Compound & Space group & System & Theory & Remark & Result \\
\hline
Ga3AlP2Sb2 & P3m1 & (11-20) surface, 6.1 Å film & r2SCAN & - & electron affinity χ 4.61 eV \\
Hf2SnN4 & Cmcm & - & r2SCAN & - & hole effective mass (harmonic mean over directions) 0.466 m₀ \\
Ge1 Sc5 Te4 & I4/m, tetragonal & (110) face, 12.9 Å thick & LDA & - & DOS near E$_F$ (about ±0.2 eV) 0.682 states/eV per atom \\
ScIn2AlN4 & P3m1 & neutral Sc-on-In antisite (site 1 of 2), 32-atom cell, from the pure elements & SevenNet-0 (machine-learned potential) & - & formation enthalpy -3.50 eV \\
Al4 As7 Ga1 In3 Sb1 & Pm, monoclinic & - & PBEsol & - & ΔE$_{mix}$ vs. Pm In$_3$GaAl$_4$Sb$_8$ and Pm In$_3$GaAl$_4$As$_8$ 20.73 meV/atom \\
RbLi2YCl6 & R-3 & neutral Cl interstitial, 40-atom cell & DD-r²SCANH & doubtful & calculated largest spacing between adjacent energy levels near the Fermi level 4.928 eV \\
ScSe & P63/mmc & (11-20) surface, 7.5 Å film & LDA & - & DOS near E$_F$ (about ±0.4 eV) 0.863 states/eV per atom \\
Al1 Mg14 Zr1 & Amm2, orthorhombic & Cd incorporated on the Mg sublattice (site 7 of 7), x_Cd = 7.14% & LDA & - & DOS near E$_F$ (about ±0.4 eV) 0.470 states/eV per atom \\
Zr2NiP2 & P63/mmc & (10-10) surface, 9.7 Å film & r²SCAN+SOC & doubtful: it includes the strain energy of another functional's geometry & surface formation energy 2.20 J/m^2 \\
MgYAl & P63/mmc & - & HSE06 & - & DOS near E$_F$ (about ±0.2 eV) 0.252 states/eV per atom \\
Ba1 Ir4 La8 & P$\bar{1}$, triclinic & neutral native La interstitial, 26-atom simulation cell & HSE06 & - & DOS near E$_F$ (about ±0.4 eV) 0.789 states/eV per atom \\
Au2 Ga1 La1 Si1 & P4/nmm, tetragonal & neutral Ga-on-La antisite defect, vs. pure elements, 40 atoms/cell & r2SCAN & - & formation enthalpy 4.62 eV \\
Ge1 Si2 Sn3 & I$\bar{4}$m2, tetragonal & neutral missing Sn atom (next to 4 Si), 30-atom simulation cell & HISS & doubtful & net μ$_{spin}$ per cell 2 μB \\
As1 Ba3 Ca3 P5 & R3, rhombohedral & - & GW (G₀W₀@HSE06) & - & calculated band-gap energy 1.20 eV \\
Al5 Nb1 Rh4 & P4/mmm, tetragonal & (110) face, 8.3 Å thick & r²SCAN+D3(BJ) & - & DOS near E$_F$ (about ±0.2 eV) 0.486 states/eV per atom \\
Bi1 O8 Sb1 Sc2 & Cmmm, orthorhombic & - & HSE06 & - & calculated band-gap energy 2.15 eV \\